First-principles data

Formula  Case  Theory  Remark  Stable charge state in the p-type limit (E_F at the top of the 4H-SiC valence band) [e]  Stable defect charge in the n-type limit (E_F = E_CBM) of 4H-SiC [e]
O_i near the SiO₂/4H-SiC(112̄0) interface  1.0 Å into the amorphous SiO2 from interface 2, bonded to 2 Si at charge +2, bonded to 2 Si at charge -2  HISS  one site in one model; shallow levels aren't counted; includes a wider rearrangement of the stack; its rebonding leaves an atom further out short of a bond; the defect moves or rebonds away from this site; its depth differs with its charge  2  -2